Simulation summary

According to r²SCAN, NbMoCo4 in P-3m1 has a D(E) averaged from about 0.4 eV below to about 0.4 eV above EF of 1.177 states/eV per atom and a near-EF spin polarization of -20.66 %.
According to PBEsol, a (001)-oriented Pt5P2 surface in No. 15 (7.3 Å film) has a D(E) averaged from about 0.2 eV below to about 0.2 eV above EF of 0.527 states/eV per atom.
At the PBEsol level, a neutral P-on-S antisite in La3P2S in P-3m1 (54-atom cell, from the pure elements) shows a formation energy E_f of 1.44 eV.
At the N12-SX level, substitutional Ti on the vanadium site (Ti(V)) in ordered VCl1.5Br1.5 in No. 189 (25% Ti) shows a net spin magnetisation per cell of 7 μB and a highest spin moment of any atom of 1.942 μB.